DFT results

| Crystal | Space group | System | Functional | Remark | Result |
|---|---|---|---|---|---|
| Cu6AlSn | P-6m2 | - | LDA | doubtful: it includes the strain energy of another functional's geometry | mixing enthalpy with respect to P63/mmc Cu3Sn and P63/mmc Cu3Al 22.59 meV/atom |
| triclinic HfSn2S2Te3Se | P1 | - | HISS | - | computed energy band gap 0.00 eV |
| trigonal GaAlPAs | P3m1 | (11-20) slab, film thickness 5.9 Å | GW (G₀W₀@r²SCAN) | - | computed smallest valence-to-conduction band gap at the same k-point 2.653 eV |
| orthorhombic Pt5NiGe4 | Amm2 | (010) slab, film thickness 6.9 Å | HISS | - | computed energy band gap 0.00 eV |
| monoclinic MgHgTe2 | C2/c | - | r²SCAN | - | cell parameter a 7.552 angstrom; cell length b 5.017 angstrom; lattice parameter c 14.16 angstrom |
| Cr6Rh5Pt | Immm | (001) surface, 11.2 Å film | PBEsol+DMFT | - | computed energy band gap 0.00 eV |
| tetragonal Ti2VGe2 | P4/mbm | (100) slab, film thickness 13.1 Å | GGA-PBEsol | - | magnetic moment 0.18 μB/atom |
| tetragonal Na2MoWIn4F12 | I4/mmm | - | N12 | doubtful: a missing or small moment may come from starting with too little spin, or none | magnetic moment 0.00 μB/atom |
| tetragonal MgLaSn | P4/nmm | (100) slab, film thickness 4.6 Å | HISS | - | work function 3.20 eV |
| cubic Pt3In8Ga | Pm-3m | - | rev-vdW-DF2 | doubtful: it includes the strain energy of another functional's geometry | E_form -0.31 eV per atom |
| tetragonal Mg4Au3Ga | P4/mmm | (110) slab, film thickness 11.6 Å | LDA | - | DOS within ~0.2 eV of E_F 0.361 states/eV per atom |
| monoclinic In5AlAs2Sb4 | Pm | Pb at the In position (site 1 of 5), sublattice concentration 1/10 | HSE | doubtful: it includes the strain energy of another functional's geometry | substitutional energy 1.24 eV |